Simulation summary

a substrate-free (100) film of beta-Ga2O3 (C2/m) made up of 6 cationic layers (indexed on a 12.2 × 3.0 × 5.8 Å cell, 2×1 cell, bare, doped with 1 Sn for Ga and 1 N for O per 35 Å² cell, dopants in the outermost cation layer) was studied in r2SCAN+rVV10 (remark: not checked against measurements), where its average change in bond vectors upon doping, cation layer 1 counted from the surface near the dopants equals 0.11 angstrom, its average change in bond vectors upon doping, cation layer 2 counted from the surface near the dopants equals 0.02 angstrom, its average change in bond vectors upon doping, cation layer 3 counted from the surface near the dopants equals 0.00 angstrom, its average change in bond vectors upon doping, cation layer 4 counted from the surface near the dopants equals 0.00 angstrom, its average change in bond vectors upon doping, cation layer 5 counted from the surface near the dopants equals 0.00 angstrom and its average change in bond vectors upon doping, cation layer 6 counted from the surface near the dopants equals 0.00 angstrom. the reaction MoO2(acac)2(g) + 6 SiH(CH3)3(g) → Mo(s) + 5 Si(CH3)3(OH)(g) + 3 CHCCCH(g) + SiO(g) + 7 H2(g) + CH4(g) (acac: acetylacetonate) was studied in ωB97M(2) with measured sublimation enthalpies (remark: the same calculation in ωB97M-V missed its lab check), where its reaction enthalpy at 298 K equals 10.54 eV.